First-principles data

r2SCAN meta-GGA predicts that NaHI2 [I4/mcm] has a ΔHf of -0.80 eV/atom.
rMS-RPBEl gives Sr2TiAlO6 [Fm-3m] a ΔHf of -2.76 eV/atom.
vdW-DF2 gives Ba2Cd6BiSb [Amm2] a ΔHf of -0.50 eV/atom.
RPA@r2SCAN predicts that V3Ru [Immm] has a ΔHf of -0.30 eV/atom.
optB88-vdW predicts that AuAlTe2 [I-42d] has a ΔHf of -0.27 eV/atom.
HSE06 hybrid DFT gives LiCuGa2S4 [I-4] a ΔHf of -0.95 eV/atom.
r2SCAN meta-GGA predicts that Ga3Al2N4P [Cm] has a ΔHf of -0.84 eV/atom.
MACE-MPA-0 (machine-learned potential) gives NbIr [Cmcm] a ΔHf of -0.47 eV/atom.
BEEF-vdW predicts that Mg2Ag6B [Fm-3m] has a ΔHf of 0.14 eV/atom.
PET-OMAD-S (machine-learned potential) predicts that LaAlSi [I4_1md] has a ΔHf of -0.57 eV/atom.
HSE06 hybrid DFT gives MgCd4SSe4 [R3m] a ΔHf of -0.90 eV/atom.
r2SCAN meta-GGA predicts that In4AlAsSb4 [R3m] has a ΔHf of -0.26 eV/atom.
GGA-PBEsol gives SrSc2HfO6 [R-3] a ΔHf of -3.45 eV/atom.
GGA-PBEsol gives Mg3NF3 [Pm-3m] a ΔHf of -2.62 eV/atom.
WC predicts that Cs3NbO4 [Imm2] has a ΔHf of -2.36 eV/atom.
vdW-DF gives Sc2InYN4 [C2/m] (remark: doubtful: it includes the strain energy of another functional's geometry) a ΔHf of -1.52 eV/atom.
HSE06 hybrid DFT gives LuZnGa5 [P4/mmm] a ΔHf of -0.23 eV/atom.
GGA-PBEsol gives Ba2MnTeO6 [Fm-3m] (remark: not the ground state) a ΔHf of -2.08 eV/atom.
r2SCAN+rVV10 gives HgCd3SeTe3 [P3m1] (remark: doubtful: it includes the strain energy of another functional's geometry) a ΔHf of -0.45 eV/atom.
r2SCAN meta-GGA predicts that CTiV [P-3m1] (2:2 superlattice) has a ΔHf of -0.65 eV/atom.
GGA-PBEsol gives Ti2FeIr2PdAl2 [P-4m2] a ΔHf of -0.83 eV/atom.
vdW-DF gives VAg [Pmma] a ΔHf of 0.43 eV/atom.
r2SCAN meta-GGA gives TaRh [Cmcm] a ΔHf of -0.48 eV/atom.
PET-OMat-S (machine-learned potential) gives mitrofanovite Pt3Te4 [R-3m] (remark: doubtful: it includes the strain energy of another functional's geometry) a ΔHf of -0.23 eV/atom.